Calculated properties

Compound & Space group & Method & Mean electron effective mass [m_e] \\
\hline
iridium diselenide (IrSe$_{2}$) & Pnma & DFT-r2SCAN & 0.94 \\
PS$_{2}$ & C2 & r2SCAN+rVV10 & 0.84 \\
CGeO$_{7}$Y$_{2}$ & P$\bar{1}$ & DFT-r2SCAN & 0.68 \\
CsNaS & P4/nmm & r2SCAN+rVV10 & 0.68 \\
Ag$_{2}$NpRb$_{2}$S$_{4}$ & C2/m & r2SCAN+rVV10 & 8.10 \\
CaF$_{4}$Na$_{2}$ & I4$_{1}$/amd & DFT-r2SCAN & 0.58 \\
CeNa$_{2}$NpTe$_{4}$ & P2/m & r2SCAN+rVV10 & 1.20 \\
CsK$_{2}$Np$_{3}$S$_{8}$ & Pc & r2SCAN+rVV10 & 5.80 \\
ordered RaBr$_{0.5}$Cl$_{1.5}$ & P$\bar{4}$m2 & r2SCAN+rVV10 & 0.37 \\
FeNiO$_{9}$P$_{2}$Zn & Pnma & r2SCAN+U & 2.60 \\
F$_{6}$GeH$_{10}$N$_{4}$ & P2$_{1}$/c & r2SCAN+rVV10 & 1.10 \\
Na2LiP & P63/mmc & DFT-r2SCAN & 0.21 \\
RbNaPbO3 & C2/c & DFT-r2SCAN & 0.44 \\
CaCu$_{4}$S$_{3}$ & Cmcm & DFT-r2SCAN & 0.32 \\
GeIn$_{2}$Na$_{2}$S$_{6}$ & Cc & r2SCAN+rVV10 & 0.52 \\
In$_{2}$Se$_{5}$ & C2/c & r2SCAN+rVV10 & 0.42 \\
Ba$_{3}$InLaSe$_{6}$ & R$\bar{3}$c & r2SCAN+rVV10 & 0.38 \\
C$_{6}$FeMnN$_{6}$Rb$_{2}$ & R$\bar{3}$m & DFT-r2SCAN & 7.70 \\
Ac$_{2}$CdO$_{6}$Tc & C2/m & DFT-r2SCAN & 2.80 \\
BiCr$_{2}$O$_{6}$Sr & P1 & r2SCAN+U & 4.50 \\
HKSe & P2$_{1}$/m & r2SCAN+rVV10 & 0.38 \\
NiO$_{6}$Pt$_{2}$Rb$_{2}$ & C2/m & r2SCAN+U & 1.70 \\
C6H8BaN6O8 & P-1 & r2SCAN+rVV10 & 6.70 \\
Bi5Al3Br12 & R-3c & r2SCAN+rVV10 & 3.90 \\
LiMnInF6 & P42nm & r2SCAN+U & 0.58 \\
RbLiHgS2 & I-4m2 & r2SCAN+rVV10 & 0.24 \\
BiO$_{4}$Ru & C2/c & DFT-r2SCAN & 1.10 \\
C$_{13}$H$_{11}$NO & P$\bar{1}$ & r2SCAN+rVV10 & 8.70 \\
lead indium tantalate (Pb$_{2}$InTaO$_{6}$) & C2/m & DFT-r2SCAN & 0.34 \\
BiCuO$_{2}$ & R$\bar{3}$m & DFT-r2SCAN & 0.43 \\
AgCl$_{8}$Ga$_{2}$Na & P$\bar{3}$ & r2SCAN+rVV10 & 0.45 \\
F$_{9}$K$_{3}$Mn$_{2}$Zn & P$\bar{3}$m1 & r2SCAN+U & 0.52 \\